DFT results

r2SCAN+rVV10 gives RbY2AgS4 (Cmcm) a normalized first moment of the occupied S 3p projected density of states about the VBM of -2.40 eV. DFT (r2SCAN) predicts that ZrPt5Zn4 (P4/mmm) has a DOS at E_F of 0.39 per eV per atom. DFT (r2SCAN) gives MoRh4Pt4 (I4/mmm) a mean Bader charge on molybdenum atoms of 1.27 e, a mean Bader charge on rhodium atoms of 0.04 e and a mean Bader charge on platinum atoms of -0.36 e. DFT (r2SCAN) gives MnFeCo4Ga2 (R-3m) a μ_0M of 1.26 T and a degree of spin polarisation at the Fermi energy of -20 %. DFT (r2SCAN) predicts that NaAlSi2O6 jadeite has a m_e* (DOS) of 0.44 m₀, an electron effective density of states (Nc) at 300 K of 7.3e+18 cm⁻³, an energy separation between the two lowest conduction bands of 3.20 eV, a m_h* of 5.1 m₀, a valence-band density-of-states effective mass of 5.8 m₀ and an effective DOS N_v (T = 300 K) of 3.5e+20 cm⁻³. DFT (r2SCAN) predicts that Ca6In5N (R-3c) has an In 5s electron count per atom (filled states) of 1.4, a centroid of the occupied In 5s PDOS (E_F = 0) of -5.16 eV, an In 5p electron count per atom (filled states) of 2.7, a centroid of the occupied In 5p PDOS (E_F = 0) of -1.87 eV, a N 2p electron count per atom (filled states) of 4.9 and a centroid of the occupied N 2p PDOS (E_F = 0) of -2.52 eV. r2SCAN+rVV10 gives Rb4PoO (Cmcm) an average electron effective mass of 0.28 m₀. DFT (r2SCAN) predicts that Hf2AlSi (P21/m) has an Al–Si nearest-neighbor distance of 2.47 angstrom and a Hf–Si nearest-neighbor distance of 2.72 angstrom. DFT (r2SCAN) gives Mg3ZrIn4 (I4/mmm) an elastic constant C11 of 100 GPa, an elastic constant C12 of 35.4 GPa, an elastic constant C13 of 47.3 GPa, an elastic constant C33 of 93.3 GPa, an elastic constant C44 of 14.9 GPa and an elastic constant C66 of 42.5 GPa. DFT (r2SCAN) predicts that MgIn5Sn2 (Pbam) has a resistivity–mean free path product along the worst axis of 11.2 ×10⁻¹⁶ Ω m². r2SCAN+rVV10 predicts that Cs3Li2ScBr8 (P-3m1) has a m_e* (DOS) of 16 m₀, an electron effective density of states (Nc) at 300 K of 1.6e+21 cm⁻³, an energy separation between the two lowest conduction bands of 0.00 eV, a m_h* of 13 m₀, a valence-band density-of-states effective mass of 11 m₀ and an effective DOS N_v (T = 300 K) of 8.7e+20 cm⁻³. DFT (r2SCAN) gives Ti6IrSb (Pm-3) an elastic constant C11 of 231 GPa, an elastic constant C12 of 100 GPa and an elastic constant C44 of 39.2 GPa.